DFT results

bare Mo(110) slab, bis(cyclopentadienyl)ruthenium adsorbed, cell footprint 1.12 nm²
functional: r2SCAN+rVV10
remark: crowded by its periodic images; the adsorbed molecule has a nearly broken bond
shortest adsorbate–surface Ru–Mo distance (Ru of the adsorbate, Mo of the surface): 2.43 Å
shortest adsorbate–surface C–Mo distance (C of the adsorbate, Mo of the surface): 2.30 Å
maximum fractional increase in the molecule's Ru-C bond length upon adsorption: 67 %
Bader charge of the adsorbate: -1.82 e